Task: estimate the optPBE-vdW result for LaAg₃Zn₂ in #194.
Answer: D(E) averaged from about 0.4 eV below to about 0.4 eV above EF 0.496 states/eV per atom

Task: estimate the HSE06 hybrid DFT result for MgCd₇Se₃Te₅ in #8.
Answer: calculated largest energy gap near the Fermi level 1.520 eV and calculated E_gap (HOMO-LUMO) 1.520 eV

Q: What does DFT (PBEsol) give for a Dy-for-Y substitution in YB₆ in #221 (1 in 8)?
A: The D(E) averaged from about 0.4 eV below to about 0.4 eV above EF is 0.192 states/eV per atom, the spin polarization ratio near the Fermi energy is -38.20 %, the net μ_spin per cell is 4.481 μB and the maximum atom-resolved spin moment is 4.479 μB.

Task: estimate the DFT (PBEsol) result for a sheet of Mg2Al2Se5 in P-3m1 (2 layers).
Answer: ionisation energy 4.8 eV

Task: estimate the r2SCAN meta-GGA result for TaPtCuZn in #216.
Answer: calculated bandgap energy 0.0 eV

Task: estimate the DFT (PBEsol) result for an InAu₂SnBi(001) slab in #12 (8.1 Å film).
Answer: surface energy γ 0.5 J m-2

Task: estimate the DFT (PBEsol) result for Sn substituting for Zn in PdCu6Zn in P-6m2 (1 in 6).
Answer: energy of substitution 0.2 eV

Q: What does OFR2 give for a neutral Sc-on-Ga antisite (site 1 of 2) in Sc4AuGa3 in P4/mmm (32-atom cell)?
A: The D(E) averaged from about 0.4 eV below to about 0.4 eV above EF is 0.767 states/eV per atom.

Q: What does r2SCAN+rVV10 give for a Cl-for-Se substitution in kesterite Ag₂ZnGeSe₄ (1 in 16) (remark: doubtful)?
A: The calculated largest energy gap near the Fermi level is 0.353 eV.

Q: What does HSE06 hybrid DFT give for Cd2Ge2AsP3 in C2?
A: The absorption edge at α = 10 μm⁻¹ is 2.353 eV, the reflectance R at λ = 589 nm is 35.23 %, the n(589 nm) is 3.906, the absorption index k at 589 nm is 0.227, the n(193 nm) is 1.809 and the absorption index k at 193 nm is 2.574.

Task: estimate the r2SCAN meta-GGA result for a Hf₁₀Ga₆N(101̄1) slab in #162 (8.7 Å film).
Answer: D(E) averaged from about 0.2 eV below to about 0.2 eV above EF 0.804 states/eV per atom

Q: What does SOGGA give for BaBi2 in I41/amd?
A: The calculated bandgap energy is 0.0 eV.

Task: estimate the HISS result for a Zr₃N₂(112̄0) slab in #160 (4.8 Å film).
Answer: D(E) averaged from about 0.2 eV below to about 0.2 eV above EF 0.478 states/eV per atom

Task: estimate the PBEsol+SOC result for Fe₄Pt₄Ni in #139.
Answer: D(E) averaged from about 0.2 eV below to about 0.2 eV above EF 1.075 states/eV per atom, maximum atom-resolved spin moment 2.786 μB and largest absolute orbital contribution to an atom's magnetic moment 0.052 μB

Q: What does DFT (PBEsol) give for Pd₂Au₅Ag₂ in #12?
A: The lowest optical phonon frequency at Γ (imaginary shown as negative) is 58.96 cm^-1.

Task: estimate the BEEF-vdW result for a Bi₅Sb₇(010) slab in #8 (19.9 Å film).
Answer: calculated direct band gap 0.379 eV